Within DFT-r2SCAN, Cd₃Se₂Te (space group No. 44) is found to have a mass density of 5.585 g/cm3, an average nearest-neighbor distance of 2.685 Å, a lattice parameter a of 4.443 Å, a lattice parameter b of 13.32 Å, a lattice parameter c of 6.258 Å and a mean bond length between the Cd site and its 4 nearest neighbours of 2.719 Å. CuScO2 (space group Pna21) was studied in DFT-PBEsol, where its mass density equals 5.170 g/cm3, its average nearest-neighbor distance equals 1.882 Å, its lattice parameter a equals 5.615 Å, its lattice parameter b equals 6.220 Å, its lattice parameter c equals 5.168 Å and its mean bond length between the Sc site and its 4 nearest neighbours equals 2.102 Å.